Calculated properties

Q: What does transition-state theory on HSE06-D3(BJ)//r2SCAN+rVV10 give for the reaction O-H* + WF6 → O-WF5* + HF (first ligand exchange) on OH-covered a-InGaZnO4 with 6.9 OH nm⁻² (1.16 nm² slab cell) (remark: r2SCAN+rVV10 missed its lab check on barriers; a lower path may exist; one patch of a glass that a learned potential made; other bonds change too; the products lie above the transition state)?
A: The log10 of the rate constant of crossing the barrier in s⁻¹ (from the adsorbed state, 100 °C) is 9.1, the log10 of the rate constant of crossing the barrier in s⁻¹ (from the adsorbed state, 200 °C) is 10.0, the log10 of the rate constant of crossing the barrier in s⁻¹ (from the adsorbed state, 300 °C) is 10.5 and the log10 of the rate constant of crossing the barrier in s⁻¹ (from the adsorbed state, 400 °C) is 10.9.

Q: What does rev-vdW-DF2 give for H2(ads) + Cl(ads) → HCl(ads) + H(ads) on Si-terminated Mo3Si(110) (remark: this method missed its lab check; the top lies below the separated reactants or products)?
A: The activation barrier from the separately adsorbed reactants is 1.01 eV.